| Crystal | Case | Method | Remark | net per-cycle Ru growth at 100 °C [atoms/nm²] | net per-cycle Ru growth at 200 °C [atoms/nm²] |
|---|---|---|---|---|---|
| thermal-mode ALD Ru on Ru(0001) (precursor: RuO$_{4}$, co-reactant: HCOOH) | doses: 10 Pa for 2 s then 100 Pa for 10 s, with 5 s purges | a mean-field microkinetic model on r2SCAN+rVV10//rev-vdW-DF2 (worse than guessing on published processes) | this model missed its lab check; no growth of Ru, with solid RuO2 favoured; that may be false, as this functional puts deposition too far uphill | 0.00 | 0.00 |